Calculated properties

AlPS2Se2 (P1)
functional: MS-PBEl
harmonic mean of the directional hole effective masses: 1.219 m0

LiSb3O4Br2 (Amm2), -2% equibiaxial strain in (100)
functional: r2SCAN
harmonic mean of the directional hole effective masses: 0.777 m0
E_strained − E_unstrained: 6.197 meV atom⁻¹
average of the two in-plane principal stresses (tension taken as positive): -2.958 GPa

Li2BaSiO4 (I-42m), +2% biaxial strain in the (100) plane, other dimensions held
functional: r2SCAN+rVV10
harmonic mean of the directional hole effective masses: 1.319 m0
E_strained − E_unstrained: 5.283 meV atom⁻¹
average of the two in-plane principal stresses (tension taken as positive): 3.700 GPa

As4Se2S3 (C2/c), -2.4% uniaxial strain parallel to [100]
functional: r2SCAN+rVV10
remark: doubtful
harmonic mean of the directional hole effective masses: 0.413 m0

K2Au2TiTe4 (C222)
functional: r2SCAN
harmonic mean of the directional hole effective masses: 0.564 m0
median optical excitation energy: 2.883 eV

C14H6Mn2O6 (P-1), pressurized to 3 GPa
functional: LDA+U
remark: doubtful
harmonic mean of the directional hole effective masses: 7.407 m0

CsSrBi (P4/nmm), pressurized to 3 GPa
functional: mBJ
harmonic mean of the directional hole effective masses: 0.890 m0
median optical excitation energy: 3.953 eV

NaLiWO4 (I-4)
functional: PBEsol
remark: doubtful
harmonic mean of the directional hole effective masses: 6.509 m0

Sc3InAlN5 (R3m), +1.5% biaxial strain in the (10-10) plane
functional: PBEsol
harmonic mean of the directional hole effective masses: 0.632 m0
E_strained − E_unstrained: 6.305 meV atom⁻¹
average of the two in-plane principal stresses (tension taken as positive): 6.213 GPa

ordered AlP0.2Sb0.8 (I-4)
functional: r2SCAN
harmonic mean of the directional hole effective masses: 0.262 m0

Cs4MgAs2 (R-3m)
functional: PBEsol
harmonic mean of the directional hole effective masses: 1.361 m0

Rn (Fm-3m)
functional: rVV10
harmonic mean of the directional hole effective masses: 0.836 m0
Hill-averaged shear modulus G_H: 3.24 GPa
E_Hill: 8.35 GPa
c11: 9.02 GPa
c12: 5.46 GPa

CsGaSe3 (Cc)
functional: r2SCAN
harmonic mean of the directional hole effective masses: 1.514 m0

CsRbWO4 (I-4)
functional: LDA
remark: doubtful
harmonic mean of the directional hole effective masses: 4.499 m0

Zn2HgTe3 (P1)
functional: EV93
remark: doubtful
harmonic mean of the directional hole effective masses: 0.344 m0

LiLuNiPb (F-43m), +1.5% biaxial strain in the (001) plane
functional: LDA
remark: doubtful: the gap is so narrow that the bands may be inverted
harmonic mean of the directional hole effective masses: 0.219 m0